Zr(NMe2)4 adsorbed on bare α-quartz SiO2(0001), closed by siloxane bridges, 0.70 intact molecules per nm² by r2SCAN+rVV10 → shortest adsorbate-surface H(ads)···Si(surf) contact (non-bonded) 2.89 Å, largest change in Zr-N bond length on adsorption 0.019 Å